Calculated properties

PBEsol+D3(BJ) gives the (10-11) facet of hcp Ag (10.9 Å film) (remark: doubtful: it includes the strain energy of another functional's geometry) an E<sub>surf</sub> of 1.68 J m⁻². Experiment gives Ag (Fm-3m) a mean surface energy of 1.14 J/m² (crystal-vapour).

SevenNet-l3i5 (machine-learned potential) gives the (100) facet of Ca<sub>2</sub>CuFeO<sub>3</sub>S [P4/nmm, no. 129] (7.5 Å film) an E<sub>surf</sub> of 0.65 J m⁻².

optB88-vdW predicts that the (001) facet of CaNi<sub>4</sub>Sn<sub>6</sub> [I-42m, no. 121] (14.0 Å film) (remark: doubtful: it includes the strain energy of another functional's geometry) has an E<sub>surf</sub> of 0.57 J m⁻².

MS1 predicts that the (11-20) surface of TlTaF6 [R-3m] (11.6 Å film) (remark: doubtful: it includes the strain energy of another functional's geometry) has an E<sub>surf</sub> of 0.07 J m⁻².

HSE gives the (010) facet of SrS<sub>3</sub> [Aea2, no. 41] (12.1 Å film) an E<sub>surf</sub> of 0.26 J m⁻².

MACE-MPA-0 (machine-learned potential) predicts that the (11-20) facet of MgCd<sub>2</sub>Zn<sub>2</sub>Se<sub>5</sub> [R3m, no. 160] (8.3 Å film) has an E<sub>surf</sub> of 0.28 J m⁻².

GGA-PBEsol gives the (010) facet of Sr<sub>2</sub>Pt<sub>2</sub>InSn<sub>3</sub> [Cm, no. 8] (4.4 Å film) an E<sub>surf</sub> of 0.92 J m⁻².

BEEF-vdW predicts that the (111) surface of Nb2Ru6B [Fm-3m] (4.5 Å film) (remark: doubtful: it includes the strain energy of another functional's geometry) has an E<sub>surf</sub> of 2.65 J m⁻².